DFT results

CH3N(C)CH2CCH2/Ni(111) by rev-vdW-DF2 -> q_Bader(ads) -0.60 e, ΔΦ (after minus before adsorption) at one adsorbate per 0.85 nm² -1.54 eV, highest-frequency harmonic mode of the adsorbate 3044 1/cm
HfI4 on O-precovered Mo(110) (half monolayer, threefold hollows, 2×1 periodicity), coverage 0.89 per nm², intact by r2SCAN+rVV10 -> total Bader charge summed over the adsorbate atoms, net of nuclear charge 0.38 e, adsorbate-induced work function change -0.07 eV
Co(iPr-dad)2 adsorbed on Co/Si-terminated CoSi(100) precovered with 20.5 Co per nm², 1.56 nm² cell, iPr-dad: 1,4-diisopropyl-1,4-diazabutadiene by rev-vdW-DF2 -> q_Bader(ads) -1.27 e, change in work function due to adsorption -1.42 eV, highest-frequency harmonic mode of the adsorbate 3039 1/cm
CO on amorphous SiO2 bearing 4.1 nm⁻² F, coverage 0.69 per nm², intact by r2SCAN+rVV10 (remark: one small patch, and a learned potential made the glass; the surface is metastable, as it has a lower form) -> total Bader charge summed over the adsorbate atoms, net of nuclear charge 0.00 e, E_vac(after adsorption) − E_vac(before adsorption) -0.01 eV
SiCl4(ads) on Si-terminated t-MoSi2(112) (N precoverage = 7.3 nm⁻²), 1.24 nm² cell by rev-vdW-DF2 (remark: the surface itself rearranges; the layer has a lower arrangement that the search missed; may include a further rebuilding of the surface) -> q_Bader(ads) -0.01 e, change in work function due to adsorption -0.05 eV, highest-frequency harmonic mode of the adsorbate 587 1/cm
CF3 adsorbed on monolayer MoS2 (freestanding), coverage 0.72 per nm², intact by r2SCAN+rVV10 -> total Bader charge summed over the adsorbate atoms, net of nuclear charge -0.02 e, E_vac(after adsorption) − E_vac(before adsorption) 0.05 eV, magnitude of the net Hirshfeld spin moment on the adsorbate 0.89 μB
HfCp(NMe2)3 adsorbed on hydroxylated anatase TiO2(001), with 4.7 terminal OH per nm², coverage 0.78 per nm², intact by r2SCAN+rVV10 (remark: the real surface's reconstruction is left out; at best metastable, as a reacted form is lower in r2SCAN+rVV10) -> total Bader charge summed over the adsorbate atoms, net of nuclear charge 0.18 e, E_vac(after adsorption) − E_vac(before adsorption) -1.10 eV
HBr adsorbed on unsupported graphene, coverage 0.77 per nm², intact by r2SCAN+rVV10 -> total Bader charge summed over the adsorbate atoms, net of nuclear charge -0.01 e, adsorbate-induced work function change 0.26 eV